{"formula": "single Mn adatom at a square-microfacet (A-type) step on the Ni(111) surface", "xc": "transition-state theory on RPBE", "remark": "the same calculation in r2SCAN+rVV10 missed its lab check on barriers; only a scale, as the barrier is under 3 kT", "adatom jump rate per path on the terrace at 25 °C [s⁻¹]": 2.2e+11, "adatom jump rate per path on the terrace at 100 °C [s⁻¹]": 3.4e+11, "adatom jump rate per path on the terrace at 250 °C [s⁻¹]": 5.4e+11, "adatom jump rate per path on the terrace at 400 °C [s⁻¹]": 7e+11}
{"formula": "single Fe adatom at a square-microfacet (A-type) step on the Ag(111) surface", "xc": "transition-state theory on PBEsol with r²SCAN+rVV10's prefactor", "remark": "the same calculation in r2SCAN+rVV10 missed its lab check on barriers", "adatom jump rate per path on the terrace at 25 °C [s⁻¹]": 7.7e+10}